NiAgCu₂ in R3m; r²SCAN; unit cell dimension a: 2.639 angstrom; cell length c: 25.35 angstrom; density ρ: 9.569 g/cm^3; mean nearest-neighbour (NN) spacing: 2.522 angstrom; shortest nearest-neighbor distance: 2.471 angstrom
ScTiMn₄ in F4̄3m; r²SCAN (remark: doubtful); unit cell dimension a: 6.877 angstrom
SnAl₄O₇ in Pmn2₁, Bi atom occupying a Sn lattice site (Bi_Sn), substituted fraction x = 1/4; HSE06; unit cell dimension a: 12.64 angstrom; lattice parameter b: 5.197 angstrom; cell length c: 4.997 angstrom; average bond length at the dopant site (3 nearest neighbors): 2.409 angstrom; volume change per atom: -0.415 %
NaInSi₂O₆ clinopyroxene; HSE06; unit cell dimension a: 9.958 angstrom; lattice parameter b: 9.166 angstrom; cell length c: 5.394 angstrom; density ρ: 4.107 g/cm^3; mean nearest-neighbour (NN) spacing: 1.737 angstrom; angle between the a and c axes of the conventional cell: 107.7 degrees; vs measured: density 4.13 g/cm³ (pyroxene, calculated from X-ray cell)
TiVS3 in P21/m; r²SCAN; unit cell dimension a: 6.025 angstrom; lattice parameter b: 3.323 angstrom; cell length c: 8.566 angstrom; density ρ: 3.900 g/cm^3; mean nearest-neighbour (NN) spacing: 2.356 angstrom; angle between the a and c axes of the conventional cell: 104.5 degrees
HgIn₄Sb₄Se in Cm; PBEsol (remark: doubtful: the k-mesh, or the interpolation on it, may be too coarse); unit cell dimension a: 7.886 angstrom; lattice parameter b: 4.619 angstrom
YSc₂In₃N₆ in P4/mmm; r²SCAN; unit cell dimension a: 3.304 angstrom; cell length c: 13.86 angstrom
Ti₅Ge₃ in P6₃/mcm, Ta atom occupying a Ge lattice site (Ta_Ge), substituted fraction x = 1/12; r²SCAN; unit cell dimension a: 7.575 angstrom; cell length c: 5.217 angstrom; average bond length at the dopant site (11 nearest neighbors): 2.759 angstrom; volume change per atom: 1.232 %
Ba₂AuInO₄ in P4/mmm; r²SCAN; unit cell dimension a: 4.158 angstrom; cell length c: 8.536 angstrom
Fe5Co7 in P3m1, Ir substituting for Co (site 7 of 7), 4.76% Ir; PBEsol (remark: doubtful); unit cell dimension a: 2.455 angstrom; cell length c: 24.02 angstrom; average bond length at the dopant site (12 nearest neighbors): 2.470 angstrom; volume change per atom: 1.523 %
ErAgTe2 in P-421m; PBEsol; unit cell dimension a: 6.911 angstrom; cell length c: 4.729 angstrom; density ρ: 7.797 g/cm^3; mean nearest-neighbour (NN) spacing: 2.873 angstrom; shortest nearest-neighbor distance: 2.841 angstrom; vs measured: density 7.6 g/cm³ (tetragonal, AgGdTe2 type, single crystal, X-ray)
PbTe₃ in P4/nmm; r²SCAN; unit cell dimension a: 4.497 angstrom; cell length c: 13.34 angstrom
Ba₂MgAl₂As₄ in C2/m; r²SCAN; unit cell dimension a: 15.90 angstrom; lattice parameter b: 4.059 angstrom; cell length c: 7.590 angstrom
In₃Al₃PAs₅ in P1; r²SCAN; unit cell dimension a: 4.138 angstrom; lattice parameter b: 8.260 angstrom; cell length c: 9.269 angstrom
Ca₂MgIn₆, (101̄0)-oriented film, roughly 11 angstroms thick, using the ordered phase's crystallographic axes; PBEsol; unit cell dimension a: 6.375 angstrom; lattice parameter b: 6.596 angstrom; mean nearest-neighbour (NN) spacing: 3.019 angstrom; vertical distance between the top and bottom atoms: 9.594 angstrom
PtAuCuIn in I-4m2; r²SCAN; unit cell dimension a: 4.014 angstrom; cell length c: 7.969 angstrom